Calculated properties

NiCuAl2 (Cm), Fe substituting for Cu, 16.7% Fe / DFT-PBE / lattice parameter a: 8.885 angstrom / cell parameter along the b axis: 2.915 angstrom / c lattice constant: 4.152 angstrom / average distance from the impurity site to the 13 nearest atoms: 2.659 angstrom / volumetric strain based on volume per atom: -0.588 %
corundum-type Ti₂O₃, Sn_{Ti} defect, 6.25% Sn doping / DFT-PBEsol / lattice parameter a: 5.112 angstrom / c lattice constant: 13.85 angstrom / average distance from the impurity site to the 6 nearest atoms: 2.294 angstrom / volumetric strain based on volume per atom: 2.419 %